| Crystal | Symmetry | System | Functional | Remark | Binding energy to the dislocation (positive = attractive) at a Fermi level 0.34 eV above the VBM [eV] | Binding energy to the dislocation (positive = attractive) at a Fermi level 2.18 eV above the VBM [eV] |
|---|---|---|---|---|---|---|
| SiC | F-43m | Si-site Sc at the Si core of the 90° Lomer dislocation, Burgers vector 1/2⟨110⟩, line along ⟨110⟩, glide plane (001), core structure: 5/7 ring, one defect per 12.3 Å of line | HSE06 on r2SCAN geometries | the same calculation in r2SCAN missed its lab check in Si; the crystal between the cell's cores is strongly sheared | 2.08 | 2.22 |